Calculated properties

We ran DFT (PBE) on TiMo [Pm-3m] and found that its net magnetic moment is 0.00 μB/atom. When orthorhombic LiW$_{3}$Se$_{3}$ [Pmna, No. 53] is calculated with DFT (r2SCAN), the net magnetic moment is 0.00 μB/atom. We ran DFT (r2SCAN) on monoclinic Sc$_{2}$TcO$_{5}$ [C2/c, No. 15] and found that its net magnetic moment is 0.00 μB/atom. We ran r2SCAN+rVV10 on Sr2PdO3 [Immm] and found that its net magnetic moment is 0.00 μB/atom. When tetragonal SnO$_{2}$ [P4$_{2}$/nmc, No. 137] is calculated with optB86b-vdW, the net magnetic moment is 0.00 μB/atom. When hexagonal BaHfSe$_{3}$ [P6$_{3}$/mmc, No. 194] is calculated with r2SCAN+rVV10, the net magnetic moment is 0.00 μB/atom. When antifluorite Li2Se [Fm-3m] is calculated with hybrid DFT (HSE06), the net magnetic moment is 0.00 μB/atom. We ran r2SCAN+rVV10 on rhombohedral InAlS$_{3}$ [R3m, No. 160] and found that its net magnetic moment is 0.00 μB/atom. When MgSn(OH)6 [R3] is calculated with r2SCAN+U+rVV10, the net magnetic moment is 0.00 μB/atom. When orthorhombic Fe$_{2}$IrO$_{6}$ [Pnn2, No. 34] is calculated with r2SCAN+U, the net magnetic moment is 0.00 μB/atom. When orthorhombic Ba$_{3}$SrFeO$_{5}$ [Cmcm, No. 63] is calculated with r2SCAN+U, the net magnetic moment is 0.00 μB/atom. When tetragonal CsHg$_{2}$Br$_{5}$ [I4/mcm, No. 140] is calculated with r2SCAN+rVV10, the net magnetic moment is 0.00 μB/atom. When hexagonal BaAuP [P6$_{3}$/mmc, No. 194] is calculated with DFT (r2SCAN), the net magnetic moment is 0.00 μB/atom. When triclinic (POBr$_{3}$)$_{2}$(Br$_{2}$) [P$\bar{1}$, No. 2] is calculated with r2SCAN+D4, the net magnetic moment is 0.00 μB/atom. When tetragonal BaNdMn$_{2}$O$_{6}$ [P4/mmm, No. 123] is calculated with DFT (PBE) (remark: 4f moments left out), the net magnetic moment is 0.00 μB/atom. When tetragonal Pd$_{5}$In$_{4}$ [P4/m, No. 83] is calculated with DFT (r2SCAN), the net magnetic moment is 0.00 μB/atom. We ran r2SCAN+U on monoclinic KVTcO$_{5}$ [P2$_{1}$/m, No. 11] and found that its net magnetic moment is 0.00 μB/atom. We ran r2SCAN+rVV10 on tetragonal Pb(OH)$_{4}$ [I4$_{1}$, No. 80] and found that its net magnetic moment is 0.00 μB/atom. When hexagonal Ni$_{2}$PbSb [P$\bar{6}$m2, No. 187] is calculated with DFT (r2SCAN), the net magnetic moment is 0.00 μB/atom. When rhombohedral Li$_{3}$La$_{3}$P$_{4}$ [R$\bar{3}$m, No. 166] is calculated with r2SCAN+rVV10, the net magnetic moment is 0.00 μB/atom. When rhombohedral CdNiF$_{6}$ [R$\bar{3}$, No. 148] is calculated with r2SCAN+U, the net magnetic moment is 0.00 μB/atom. When KCuSe [P63/mmc] is calculated with DFT (r2SCAN), the net magnetic moment is 0.00 μB/atom. We ran hybrid DFT (HSE06) on BiHfO3F [P4/nmm] and found that its net magnetic moment is 0.00 μB/atom. We ran DFT (r2SCAN) on cubic CsKPd$_{2}$F$_{6}$ [Fm$\bar{3}$m, No. 225] and found that its net magnetic moment is 0.00 μB/atom.